Relaxed structures from a DFT study of H2 adsorbed on Al-terminated θ-CuAl2(001) precovered with 7.5 I per nm²

They can include metastable forms and reference structures, such as a clean host or a free molecule. Learned potentials proposed many of the starting structures, and made any amorphous part.

A slab (Al64Cu24H2I11), relaxed in rev-vdW-DF2 with the first 48 atoms held:
101
Lattice="12.0884 0 0 0 12.0884 0 0 0 25" pbc="T T F"
Al 3.979 0.957 6
Al 10.023 0.957 6
Al 0.957 2.065 6
Al 7.001 2.065 6
Al 5.088 3.979 6
Al 11.132 3.979 6
Al 2.065 5.088 6
Al 8.11 5.088 6
Al 3.979 7.001 6
Al 10.023 7.001 6
Al 0.957 8.11 6
Al 7.001 8.11 6
Al 5.088 10.023 6
Al 11.132 10.023 6
Al 2.065 11.132 6
Al 8.11 11.132 6
Cu 0 0 7.218
Cu 6.044 0 7.218
Cu 3.022 3.022 7.218
Cu 9.066 3.022 7.218
Cu 0 6.044 7.218
Cu 6.044 6.044 7.218
Cu 3.022 9.066 7.218
Cu 9.066 9.066 7.218
Al 2.065 0.957 8.435
Al 8.11 0.957 8.435
Al 5.088 2.065 8.435
Al 11.132 2.065 8.435
Al 0.957 3.979 8.435
Al 7.001 3.979 8.435
Al 3.979 5.088 8.435
Al 10.023 5.088 8.435
Al 2.065 7.001 8.435
Al 8.11 7.001 8.435
Al 5.088 8.11 8.435
Al 11.132 8.11 8.435
Al 0.957 10.023 8.435
Al 7.001 10.023 8.435
Al 3.979 11.132 8.435
Al 10.023 11.132 8.435
Cu 0 0 9.653
Cu 6.044 0 9.653
Cu 3.022 3.022 9.653
Cu 9.066 3.022 9.653
Cu 0 6.044 9.653
Cu 6.044 6.044 9.653
Cu 3.022 9.066 9.653
Cu 9.066 9.066 9.653
Al 8.105 5.072 10.749
Al 10.031 7.008 10.691
Al 6.979 8.169 10.736
Al 3.954 0.959 10.843
Al 0.964 2.057 10.823
Al 5.171 3.94 10.785
Al 11.155 3.922 10.77
Al 3.937 6.991 10.828
Al 0.911 8.094 10.762
Al 5.095 10.053 10.846
Al 2.077 11.143 10.755
Al 8.143 11.174 10.759
Al 10.076 0.957 10.926
Al 7.061 2.084 10.911
Al 2.038 5.081 10.892
Al 11.131 9.992 10.902
Cu 6.058 0.098 12.114
Cu 3.084 3.071 12.135
Cu 6.148 6.162 12.091
Cu 2.906 9.109 12.116
Cu 0.099 11.974 12.138
Cu 9.11 3.007 12.192
Cu 12.067 5.909 12.181
Cu 9.036 9.023 12.168
Al 4.117 5.105 13.069
Al 5.008 8.224 13.073
Al 2.133 1.04 13.248
Al 4.068 11.15 13.17
Al 9.994 11.24 13.179
Al 11.312 1.865 13.317
Al 10.077 6.985 13.324
Al 7.277 10.399 13.308
Al 8.043 1.042 13.424
Al 4.971 1.97 13.366
Al 1.272 7.606 13.43
Al 1.181 3.938 13.475
Al 8.012 4.92 13.456
Al 10.633 4.377 13.632
Al 1.491 10.505 13.641
Al 7.541 7.606 13.669
I 5.943 4.135 15.049
I 3.404 6.932 15.076
I 11.379 8.088 15.334
I 5.434 10.248 15.366
I 11.171 0.59 15.649
I 3.59 1.445 15.661
I 7.544 1.068 16.001
I 1.31 4.28 16.07
I 9.687 4.34 16.062
I 7.61 7.572 16.289
I 1.92 10.261 16.254
H 4.785 7.957 18.428
H 4.092 8.176 18.622

A slab (Al64Cu24H2I11), relaxed in rev-vdW-DF2 with the first 48 atoms held:
101
Lattice="12.0884 0 0 0 12.0884 0 0 0 25" pbc="T T F"
Al 3.979 0.957 6
Al 10.023 0.957 6
Al 0.957 2.065 6
Al 7.001 2.065 6
Al 5.088 3.979 6
Al 11.132 3.979 6
Al 2.065 5.088 6
Al 8.11 5.088 6
Al 3.979 7.001 6
Al 10.023 7.001 6
Al 0.957 8.11 6
Al 7.001 8.11 6
Al 5.088 10.023 6
Al 11.132 10.023 6
Al 2.065 11.132 6
Al 8.11 11.132 6
Cu 0 0 7.218
Cu 6.044 0 7.218
Cu 3.022 3.022 7.218
Cu 9.066 3.022 7.218
Cu 0 6.044 7.218
Cu 6.044 6.044 7.218
Cu 3.022 9.066 7.218
Cu 9.066 9.066 7.218
Al 2.065 0.957 8.435
Al 8.11 0.957 8.435
Al 5.088 2.065 8.435
Al 11.132 2.065 8.435
Al 0.957 3.979 8.435
Al 7.001 3.979 8.435
Al 3.979 5.088 8.435
Al 10.023 5.088 8.435
Al 2.065 7.001 8.435
Al 8.11 7.001 8.435
Al 5.088 8.11 8.435
Al 11.132 8.11 8.435
Al 0.957 10.023 8.435
Al 7.001 10.023 8.435
Al 3.979 11.132 8.435
Al 10.023 11.132 8.435
Cu 0 0 9.653
Cu 6.044 0 9.653
Cu 3.022 3.022 9.653
Cu 9.066 3.022 9.653
Cu 0 6.044 9.653
Cu 6.044 6.044 9.653
Cu 3.022 9.066 9.653
Cu 9.066 9.066 9.653
Al 9.944 0.87 10.699
Al 5.14 3.932 10.702
Al 9.966 6.932 10.699
Al 5.144 9.958 10.688
Al 0.889 2.112 10.794
Al 2.138 5.125 10.789
Al 0.874 8.164 10.79
Al 2.144 11.183 10.784
Al 4.04 0.96 10.915
Al 7.046 2.083 10.934
Al 11.094 3.985 10.89
Al 4.011 7.01 10.876
Al 7.023 8.116 10.877
Al 11.063 10.027 10.932
Al 8.056 11.108 10.932
Al 8.048 5.092 10.965
Cu 3.083 2.981 12.096
Cu 12.083 6.005 12.078
Cu 6.029 6.144 12.127
Cu 3.035 9.032 12.066
Cu -0.001 12.043 12.075
Cu 6.085 0.104 12.213
Cu 9.061 3.121 12.168
Cu 9.018 9.144 12.23
Al 1.94 1.071 13.117
Al 10.813 1.751 13.13
Al 1.087 4.054 13.104
Al 1.991 7.061 13.088
Al 1.086 10.117 13.106
Al 4.492 4.669 13.232
Al 10.717 7.723 13.197
Al 4.364 10.777 13.16
Al 8.069 6.986 13.293
Al 8.158 0.955 13.354
Al 10.13 5.07 13.429
Al 5.013 8.103 13.435
Al 7.03 10.088 13.441
Al 5.091 2.053 13.486
Al 10.092 11.137 13.458
Al 7.154 4.01 13.601
I 0.434 8.331 15.13
I 0.368 2.298 15.202
I 2.68 5.253 15.155
I 2.665 11.417 15.154
I 8.259 2.226 15.712
I 7.11 5.932 15.677
I 10.75 5.28 16.023
I 4.221 8.261 16.004
I 7.113 10.612 15.962
I 10.772 11.213 16.027
I 4.547 2.157 16.087
H 1.766 6.986 18.444
H 1.099 6.64 18.471

A slab (Al64Cu24H2I11), relaxed in rev-vdW-DF2 with the first 48 atoms held:
101
Lattice="12.0884 0 0 0 12.0884 0 0 0 25" pbc="T T F"
Al 3.979 0.957 6
Al 10.023 0.957 6
Al 0.957 2.065 6
Al 7.001 2.065 6
Al 5.088 3.979 6
Al 11.132 3.979 6
Al 2.065 5.088 6
Al 8.11 5.088 6
Al 3.979 7.001 6
Al 10.023 7.001 6
Al 0.957 8.11 6
Al 7.001 8.11 6
Al 5.088 10.023 6
Al 11.132 10.023 6
Al 2.065 11.132 6
Al 8.11 11.132 6
Cu 0 0 7.218
Cu 6.044 0 7.218
Cu 3.022 3.022 7.218
Cu 9.066 3.022 7.218
Cu 0 6.044 7.218
Cu 6.044 6.044 7.218
Cu 3.022 9.066 7.218
Cu 9.066 9.066 7.218
Al 2.065 0.957 8.435
Al 8.11 0.957 8.435
Al 5.088 2.065 8.435
Al 11.132 2.065 8.435
Al 0.957 3.979 8.435
Al 7.001 3.979 8.435
Al 3.979 5.088 8.435
Al 10.023 5.088 8.435
Al 2.065 7.001 8.435
Al 8.11 7.001 8.435
Al 5.088 8.11 8.435
Al 11.132 8.11 8.435
Al 0.957 10.023 8.435
Al 7.001 10.023 8.435
Al 3.979 11.132 8.435
Al 10.023 11.132 8.435
Cu 0 0 9.653
Cu 6.044 0 9.653
Cu 3.022 3.022 9.653
Cu 9.066 3.022 9.653
Cu 0 6.044 9.653
Cu 6.044 6.044 9.653
Cu 3.022 9.066 9.653
Cu 9.066 9.066 9.653
Al 8.105 5.072 10.748
Al 10.032 7.008 10.692
Al 6.979 8.169 10.736
Al 3.954 0.959 10.842
Al 0.964 2.058 10.823
Al 5.171 3.94 10.785
Al 11.155 3.922 10.77
Al 3.937 6.992 10.828
Al 0.911 8.094 10.763
Al 5.095 10.053 10.846
Al 2.078 11.143 10.755
Al 8.143 11.174 10.759
Al 10.076 0.957 10.926
Al 7.062 2.084 10.912
Al 2.038 5.081 10.892
Al 11.131 9.992 10.902
Cu 6.06 0.098 12.113
Cu 3.085 3.072 12.134
Cu 6.147 6.163 12.091
Cu 2.906 9.108 12.116
Cu 0.1 11.975 12.137
Cu 9.11 3.008 12.192
Cu 12.067 5.909 12.182
Cu 9.036 9.023 12.168
Al 4.117 5.106 13.07
Al 5.005 8.223 13.075
Al 2.135 1.041 13.247
Al 4.068 11.151 13.168
Al 9.996 11.24 13.18
Al 11.312 1.866 13.315
Al 10.077 6.986 13.325
Al 7.281 10.401 13.309
Al 8.045 1.043 13.424
Al 4.974 1.972 13.363
Al 1.273 7.605 13.432
Al 1.179 3.936 13.47
Al 8.012 4.923 13.452
Al 10.632 4.377 13.636
Al 1.492 10.507 13.639
Al 7.541 7.607 13.67
I 5.947 4.134 15.047
I 3.404 6.932 15.083
I 11.378 8.091 15.334
I 5.435 10.248 15.364
I 11.171 0.589 15.647
I 3.596 1.443 15.659
I 7.546 1.068 16.001
I 1.313 4.268 16.066
I 9.692 4.341 16.067
I 7.602 7.568 16.288
I 1.921 10.264 16.251
H 1.183 6.805 18.437
H 1.381 7.472 18.723

A slab (Al64Cu24H2I11), relaxed in rev-vdW-DF2 with the first 48 atoms held:
101
Lattice="12.0884 0 0 0 12.0884 0 0 0 25" pbc="T T F"
Al 3.979 0.957 6
Al 10.023 0.957 6
Al 0.957 2.065 6
Al 7.001 2.065 6
Al 5.088 3.979 6
Al 11.132 3.979 6
Al 2.065 5.088 6
Al 8.11 5.088 6
Al 3.979 7.001 6
Al 10.023 7.001 6
Al 0.957 8.11 6
Al 7.001 8.11 6
Al 5.088 10.023 6
Al 11.132 10.023 6
Al 2.065 11.132 6
Al 8.11 11.132 6
Cu 0 0 7.218
Cu 6.044 0 7.218
Cu 3.022 3.022 7.218
Cu 9.066 3.022 7.218
Cu 0 6.044 7.218
Cu 6.044 6.044 7.218
Cu 3.022 9.066 7.218
Cu 9.066 9.066 7.218
Al 2.065 0.957 8.435
Al 8.11 0.957 8.435
Al 5.088 2.065 8.435
Al 11.132 2.065 8.435
Al 0.957 3.979 8.435
Al 7.001 3.979 8.435
Al 3.979 5.088 8.435
Al 10.023 5.088 8.435
Al 2.065 7.001 8.435
Al 8.11 7.001 8.435
Al 5.088 8.11 8.435
Al 11.132 8.11 8.435
Al 0.957 10.023 8.435
Al 7.001 10.023 8.435
Al 3.979 11.132 8.435
Al 10.023 11.132 8.435
Cu 0 0 9.653
Cu 6.044 0 9.653
Cu 3.022 3.022 9.653
Cu 9.066 3.022 9.653
Cu 0 6.044 9.653
Cu 6.044 6.044 9.653
Cu 3.022 9.066 9.653
Cu 9.066 9.066 9.653
Al 8.105 5.072 10.749
Al 10.031 7.008 10.691
Al 6.979 8.169 10.736
Al 3.954 0.959 10.843
Al 0.964 2.057 10.823
Al 5.171 3.94 10.785
Al 11.155 3.922 10.77
Al 3.937 6.991 10.828
Al 0.911 8.094 10.762
Al 5.095 10.053 10.846
Al 2.077 11.143 10.755
Al 8.142 11.173 10.759
Al 10.076 0.956 10.926
Al 7.061 2.083 10.911
Al 2.037 5.08 10.893
Al 11.13 9.992 10.902
Cu 6.058 0.097 12.114
Cu 3.083 3.071 12.135
Cu 6.147 6.162 12.09
Cu 2.906 9.108 12.115
Cu 0.099 11.974 12.138
Cu 9.109 3.007 12.192
Cu 12.067 5.909 12.181
Cu 9.036 9.023 12.168
Al 4.116 5.105 13.069
Al 5.007 8.223 13.073
Al 2.133 1.04 13.248
Al 4.067 11.15 13.17
Al 9.994 11.24 13.179
Al 11.312 1.865 13.316
Al 10.077 6.985 13.325
Al 7.278 10.399 13.309
Al 8.043 1.042 13.425
Al 4.971 1.969 13.366
Al 1.27 7.606 13.43
Al 1.18 3.937 13.475
Al 8.011 4.92 13.456
Al 10.632 4.376 13.633
Al 1.491 10.505 13.641
Al 7.541 7.606 13.669
I 5.942 4.135 15.049
I 3.402 6.931 15.074
I 11.378 8.087 15.335
I 5.433 10.246 15.366
I 11.17 0.588 15.648
I 3.589 1.444 15.661
I 7.543 1.067 16.001
I 1.309 4.279 16.07
I 9.686 4.338 16.062
I 7.608 7.57 16.289
I 1.919 10.259 16.254
H 4.757 7.884 18.444
H 4.061 8.094 18.637

A slab (Al64Cu24H2I11), relaxed in rev-vdW-DF2 with the first 48 atoms held:
101
Lattice="12.0884 0 0 0 12.0884 0 0 0 25" pbc="T T F"
Al 3.979 0.957 6
Al 10.023 0.957 6
Al 0.957 2.065 6
Al 7.001 2.065 6
Al 5.088 3.979 6
Al 11.132 3.979 6
Al 2.065 5.088 6
Al 8.11 5.088 6
Al 3.979 7.001 6
Al 10.023 7.001 6
Al 0.957 8.11 6
Al 7.001 8.11 6
Al 5.088 10.023 6
Al 11.132 10.023 6
Al 2.065 11.132 6
Al 8.11 11.132 6
Cu 0 0 7.218
Cu 6.044 0 7.218
Cu 3.022 3.022 7.218
Cu 9.066 3.022 7.218
Cu 0 6.044 7.218
Cu 6.044 6.044 7.218
Cu 3.022 9.066 7.218
Cu 9.066 9.066 7.218
Al 2.065 0.957 8.435
Al 8.11 0.957 8.435
Al 5.088 2.065 8.435
Al 11.132 2.065 8.435
Al 0.957 3.979 8.435
Al 7.001 3.979 8.435
Al 3.979 5.088 8.435
Al 10.023 5.088 8.435
Al 2.065 7.001 8.435
Al 8.11 7.001 8.435
Al 5.088 8.11 8.435
Al 11.132 8.11 8.435
Al 0.957 10.023 8.435
Al 7.001 10.023 8.435
Al 3.979 11.132 8.435
Al 10.023 11.132 8.435
Cu 0 0 9.653
Cu 6.044 0 9.653
Cu 3.022 3.022 9.653
Cu 9.066 3.022 9.653
Cu 0 6.044 9.653
Cu 6.044 6.044 9.653
Cu 3.022 9.066 9.653
Cu 9.066 9.066 9.653
Al 8.105 5.072 10.749
Al 10.031 7.008 10.691
Al 6.978 8.169 10.735
Al 3.954 0.959 10.843
Al 0.964 2.057 10.824
Al 5.171 3.94 10.785
Al 11.156 3.922 10.769
Al 3.937 6.992 10.828
Al 0.911 8.094 10.763
Al 5.094 10.053 10.847
Al 2.077 11.143 10.755
Al 8.142 11.173 10.76
Al 10.076 0.956 10.925
Al 7.061 2.084 10.912
Al 2.037 5.08 10.892
Al 11.13 9.992 10.901
Cu 6.058 0.099 12.115
Cu 3.083 3.071 12.135
Cu 6.147 6.161 12.089
Cu 2.905 9.109 12.117
Cu 0.099 11.974 12.137
Cu 9.11 3.008 12.191
Cu 12.067 5.911 12.18
Cu 9.034 9.023 12.167
Al 4.115 5.107 13.069
Al 5.008 8.226 13.07
Al 2.133 1.04 13.249
Al 4.068 11.149 13.173
Al 9.992 11.239 13.177
Al 11.313 1.869 13.313
Al 10.075 6.986 13.325
Al 7.269 10.393 13.307
Al 8.045 1.041 13.425
Al 4.97 1.97 13.367
Al 1.269 7.608 13.433
Al 1.18 3.941 13.473
Al 8.011 4.92 13.455
Al 10.633 4.379 13.632
Al 1.491 10.506 13.644
Al 7.537 7.605 13.668
I 5.942 4.13 15.045
I 3.407 6.938 15.078
I 11.372 8.092 15.334
I 5.433 10.256 15.374
I 11.18 0.606 15.646
I 3.586 1.447 15.662
I 7.552 1.07 16.002
I 1.309 4.286 16.068
I 9.687 4.344 16.061
I 7.584 7.556 16.287
I 1.914 10.261 16.259
H 9.393 10.113 17.91
H 9.953 10.413 18.313
